Compound; Symmetry; System; Theory; Remark; Formation energy [eV]
Mn-Cu-Al compound Mn₄CuAl₅; P4/mmm; point defect Al_Mn× (site 2 of 2), 40-atom cell, from the pure elements; r2SCAN meta-GGA; -; 0.6
aluminum titanium carbide Al₄Ti₃C₆; R-3m; point defect V_C× (next to 3 Al and 3 Ti), 52-atom cell, from the pure elements; r2SCAN+rVV10; -; 0.9
In3GaAl4N8; P3m1; neutral N vacancy (site 4 of 8), 48-atom cell, from the pure elements; SevenNet-l3i5+D3(BJ) (machine-learned potential); -; 0.8
yttrium silver silicide YAg₂Si₂; I4/mmm; point defect Siᵢ×, 25-atom cell, from the pure elements; HSE06 hybrid DFT; doubtful: it includes the strain energy of another functional's geometry; 3.6
niobium tungsten chromium nitride Nb₄WCr₃N₄; P4mm; point defect V_Nb× (site 2 of 4), 48-atom cell, from the pure elements; SevenNet-0 (machine-learned potential); -; 2.9
YNi2In; P63/mmc; neutral Ni vacancy, 32-atom cell, from the pure elements; DFT (PBEsol); -; 0.7
Sr-In-Ga compound SrIn₄Ga₃; P4/mmm; point defect V_Sr×, 32-atom cell, from the pure elements; PET-OMAD-S (machine-learned potential); -; 2.2
FeB-type YCu; Pnma; neutral Cu interstitial, 32-atom cell, Cu-rich; r2SCAN+rVV10; -; 1.1
Sr-Ca-Ga compound SrCa₂Ga₂; P4/mbm; point defect Ca_Sr×, 30-atom cell, from the pure elements; r2SCAN meta-GGA; -; -0.2
RbMgH2F; P4/mmm; neutral Mg interstitial, 40-atom cell, from the pure elements; DFT (PBEsol); -; 5.2
Bi3SbS3Te3; Cm; neutral S vacancy (next to 3 Sb), 30-atom cell, from the pure elements; r2SCAN+D3(BJ); -; 1.5
Hf₅ZrC₃N₃; P3m1; point defect C_N× (site 2 of 3), 36-atom cell, from the pure elements; DFT (PBEsol); -; 1.6